DFT results

We ran rev-vdW-DF2//r2SCAN+rVV10 on the reaction RuO4 → RuO3* + O* at a full inhibitor layer of diethyl sulfide (bound by Et2S → C2H5S* + C2H5*; 2.5 per nm²), less one molecule per cell, on clean ruthenium (0001) surface (A = 1.57 nm² per cell) (remark: not checked against measurements; from a constrained structure, not a true saddle; the inhibitors move aside, over an unknown barrier) and found that its energy of the transition state with respect to the separated reactants is -4.19 eV and its E$_{TS}$(inhibited) − E$_{TS}$(uninhibited), each at its best site is 0.34 eV.
When the reaction O-H* + Ru(tmm)(CO)3 → O-Ru(CO)3(tmm·H)* (Ru(tmm)(CO)3 = tricarbonyl(trimethylenemethane)ruthenium) at a full inhibitor layer of (dimethylamino)trimethylsilane (bound by SiMe3(NMe2) + H* → SiC3H9* + C2H7N; 3.4 per nm²), less one molecule per cell, on Si(100)-(2×1), with one OH and one H on each dimer, and every OH on the same side of the row (1.18 nm² cell) is calculated with HSE06-D3(BJ)//r2SCAN+rVV10 (remark: not checked against measurements), the energy of the transition state with respect to the separated reactants is 0.95 eV, the barrier height measured from the adsorbed state is 1.74 eV, the E$_{TS}$(inhibited) − E$_{TS}$(uninhibited), each at its best site is 0.46 eV and the reaction energy to the adsorbed products, relative to the separated reactants is 0.17 eV.
When the reaction Ru(tmm)(CO)3 → Ru(tmm)(CO)2* + CO (Ru(tmm)(CO)3 = tricarbonyl(trimethylenemethane)ruthenium) at a full inhibitor layer of bis(dimethylamino)dimethylsilane (bound by SiMe2(NMe2)2 + H* → SiC4H12N* + C2H7N; 0.7 per nm²) on model SiOCH: methylated a-SiO$_{2}$, 2.8 Si-CH$_{3}$ nm⁻², 1.4 OH nm⁻² (A = 1.45 nm² per cell) is calculated with optB88-vdW//r2SCAN+rVV10 (remark: not checked against measurements; a spectator ligand has slipped on or left its metal; from a constrained structure, not a true saddle; one patch of a glass that a learned potential made; the constraint may raise the top; the slab may have a lower form; the true top may be higher), the energy of the transition state with respect to the separated reactants is 1.55 eV, the barrier height measured from the adsorbed state is 2.36 eV and the E$_{TS}$(inhibited) − E$_{TS}$(uninhibited), each at its best site is 0.61 eV.
We ran rev-vdW-DF2//r2SCAN+rVV10 on the reaction [C6H6N]* + MoO2Cl2 → Cl* + [C6H6N]MoO2Cl at a full inhibitor layer of aniline (bound by aniline → C6H6N* + ½ H2; 3.5 per nm²) on W(110), with half a layer of O in threefold hollows (2×1) (1.70 nm² cell) (remark: not checked against measurements; an unconfirmed saddle) and found that its energy of the transition state with respect to the separated reactants is 1.33 eV and its barrier height measured from the adsorbed state is 1.66 eV.